formula; space group; case; functional; formation energy [eV per atom]
Li₃AgH₄Se₂S₂; P2, no. 3; 2/2 superlattice; r2SCAN meta-GGA; -0.6
NbS₂H; R3m, no. 160; -; SevenNet-0+D3(BJ) (machine-learned potential); -0.9
CuAgAs₂S₂; Pmc2₁, no. 26; 1/1 superlattice; r2SCAN meta-GGA; -0.2
YInCO; P6₃mc, no. 186; -; DFT (PBEsol); -1.2